Calculated properties

LDA predicts that Sc3InTi2Zn2N2 [No. 69] (remark: doubtful: it includes the strain energy of another functional's geometry) has an energy of mixing from Sc2TiZnN and In2TiZnN in the P4/mmm structure of -15.08 meV/atom. RPA@r²SCAN gives ScInTiZnN [No. 47] an energy of mixing from Sc2TiZnN and In2TiZnN in the P4/mmm structure of -52.84 meV/atom.